hybrid DFT (HSE06) gives ZrBaP2 (11-20) (R-3m) (3.9 Å thick film) a calculated min. direct gap of 1.737 eV.
HISS+SOC predicts that Rh3Ca2As (R-3m) has an electronic DOS in a window of about ±0.4 eV centered on the Fermi energy of 0.354 states/eV per atom.
DFT (PBEsol) predicts that In2Sc2YN5 (I4/mmm) has an incompressibility of 183 GPa.
PET-OMAD-S (machine-learned potential) gives Cu3Ag2 (P4/mmm) an incompressibility of 134 GPa.
DFT (r2SCAN) predicts that GaIn2Ba (010) (Amm2) (7.6 Å thick film) has a γ_surf of 0.5 J/m2.
vdW-DF3-opt2 predicts that Vac_Cr^× in Cr2WTa (P4/mmm) (32-atom simulation cell) has an electronic DOS in a window of about ±0.4 eV centered on the Fermi energy of 0.734 states/eV per atom.
DFT (r2SCAN) gives Ge substituting for Ga in BaMnGa3 (P4/mmm) (1 in 18) an average of the 2 shortest interatomic distances from the doping site of 2.331 Å and a relative variation of the volume per atom of -0.681 %.
MACE-MPA-0 (machine-learned potential) gives ZnMg3Ca2 (P63/mmc) (remark: without LO-TO splitting) a highest optical phonon frequency at Γ of 261 cm-1.